DFT results

Crystal & Space group & System & Functional & Remark & Result \\
\hline
TiNbO4 (100) surface & I-4m2, No. 119 & 3.9-Å-thick slab & GGA-PBEsol & - & average nearest-neighbor distance ⟨dNN⟩ 1.869 angstrom; film thickness t from the outermost nuclear positions 2.318 angstrom; minimum interatomic distance 1.788 angstrom \\
Ga2AlN3 & Cmc21, No. 36 & neutral Al on the Ga site (Al_Ga) (site 2 of 2), pure-element reservoirs, 24-atom supercell & GGA-PBE & doubtful: it includes the strain energy of another functional's geometry & defect formation enthalpy ΔHf -1.94 eV \\
AuAsP2Se7 & C2, No. 5 & freestanding sheet, 2-layer stack & DFT-LDA & doubtful: the gap is so narrow that the bands may be crossed or inverted & theoretical E_gap 0.08 eV \\
InTe & P-6m2 & sheet, 2 layers & PBE+D3(BJ) & - & cleavage energy 0.31 J/m^2 \\
Sb2SeTe2 & R-3m, No. 166 & freestanding sheet, 2-layer stack & DFT-LDA & - & cleavage energy 0.43 J/m^2 \\
cubic zirconium nitride & - & Pb at the Zr position (Pb_Zr), on 1 of 16 sublattice sites & PW91 & doubtful: the k-mesh, or the interpolation on it, may be too coarse & density of states within about 0.4 eV of the Fermi energy 0.310 states/eV per atom \\
Fe4CoNi3 & Cmmm, No. 65 & - & GGA-PBE & - & a 5.054 angstrom; unit-cell parameter b 14.24 angstrom; lattice parameter c 2.515 angstrom \\
wurtzite silicon carbide & - & neutral C on the Si site (C_Si), C-rich chemical potentials, 36 atoms per supercell, biaxial ε∥ = -0.75% in (0001) & GGA-PBE & doubtful: it includes the strain energy of another functional's geometry & defect formation enthalpy ΔHf 2.69 eV \\
PbTi3O8 & Cmmm, No. 65 & neutral Ti-site vacancy (V_Ti) (site 1 of 2), periodic cell with 24 atoms & r²SCAN & - & total spin moment ms of the cell 4 Bohr magnetons; largest on-site spin moment 0.766 Bohr magnetons \\
dimanganese boride (Mn2B) & I4/mcm, No. 140 & - & BLYP & doubtful & density of states within about 0.2 eV of the Fermi energy 0.865 states/eV per atom \\
CdCrSe2 (11-20) surface & R3m, No. 160 & 8.3-Å-thick slab & WC & - & vacuum work function 4.94 eV \\
ordered Mg0.4Zn0.6O & Imm2, No. 44 & neutral O-site vacancy (V_O) (site 1 of 3), pure-element reservoirs, 30-atom supercell & PBEsol+D3(BJ) & doubtful: it includes the strain energy of another functional's geometry & defect formation enthalpy ΔHf 5.07 eV \\